Computed values

formula  case  theory  remark  result
otherwise hydrogen-terminated Si(001) 2x1 surface  reaction SiHCl* → Si* + HCl(g) (elimination from an adsorbed fragment; the group's Cl leaves with one of its own H atoms) bridging the two atoms of one dimer (Si and Si), in-plane supercell area 2.36 nm²  HSE06-D3(BJ)//r²SCAN+rVV10  not checked against measurements  activation barrier 2.62 eV; energy barrier of the reverse surface reaction, from adsorbed products 0.28 eV
methyl-terminated amorphous SiO2 with residual OH (2.8 Si-CH3 and 1.4 OH per nm²), a model of SiOCH  reaction O-H* + PCl3 → O-PCl2* + HCl, in-plane cell area 1.45 nm²  r²SCAN+rVV10  this method missed its lab check on barriers; one patch of a glass that a learned potential made; the slab may have a lower form  activation energy from the adsorbed state 1.41 eV; transition-state energy referenced to the reactants at infinite separation 0.90 eV